Formula & Case & Method & Remark & Activation energy E_a measured from the adsorbed state [eV] & Saddle-point energy relative to the reactant asymptote [eV] & Activation barrier for the reverse reaction, starting from the adsorbed products [eV] & Overall barrier height including desorption, max(E_j − E_i) over all states i and later states j [eV] \\
\hline
α-cristobalite SiO2(101) with 4.9 single silanols per nm² & reaction B-O-H* + Ti(OMe)4 → B-O-Ti(OMe)3* + MeOH (next cycle's ligand exchange; following O-H* + BCl3 → O-BCl2* + HCl and then O-BCl2* + H2O → O-BCl(OH)* + HCl and then O-BCl(OH)* + H2O → O-B(OH)2* + HCl; the grafted B is bonded to one O of the surface), 1.63 nm² cell & rev-vdW-DF2//r2SCAN+rVV10 & r2SCAN+rVV10 missed its lab check on barriers & 0.51 & -0.57 & 0.40 & 0.74 \\